Computed values

rhombohedral Hg5S4Te (R3m) was studied in r2SCAN, where its volume per atom equals 27.8 A^3/atom.